DFT results

Crystal & Case & Method & Vacuum work function [eV] \\
\hline
TiSe & (100) film, about 10 Å thick, with B for the outermost Se & GGA-PBE & 4.97 \\